NaPr2RuO6 (P21/c) / hybrid DFT (HSE06) (remark: 4f levels left out) / theoretical E_g: 2.76 eV